rock-salt AgCl (Fm-3m) / HSE06@PBE / theoretical band gap: 2.4 eV; vs measured: band gap 3.2 eV (rock-salt, 300 K, indirect)
(111) vacancy-ordered double perovskite rubidium hexachlorotitanate surface (Fm-3m, no. 225), 5.9 Å thin film / PET-OMAD-S (machine-learned potential) / surface energy: 0.1 J m⁻²
(10-10) AgCaP surface (P-62m, no. 189), 12.2 Å thin film / SevenNet-0 (machine-learned potential) / surface energy: 0.8 J m⁻²
A7 antimony / WC (remark: doubtful) / DOS within ~0.2 eV of EF: 0.065 states/eV per atom
Ag3Au3In2 (Pmm2, no. 25) / r²SCAN+rVV10 / DOS within ~0.4 eV of EF: 0.256 states/eV per atom
GeS2Se4Sn2 (Cm, no. 8), sheet, thickness of 2 layers / DFT (LDA) (remark: doubtful: the gap is so narrow that the bands may be inverted) / electron effective mass: 0.31 m0
A15 Nb3Ge (Pm-3n), neutral Nb vacancy, 32-atom cell / DFT (r2SCAN) (remark: doubtful: the average over energy may be far from the value at the Fermi level itself, and can even change the other way) / DOS within ~0.4 eV of EF: 0.867 states/eV per atom
SrZn13 (Fm-3c, no. 226) / DFT (PBEsol) / DOS within ~0.4 eV of EF: 0.158 states/eV per atom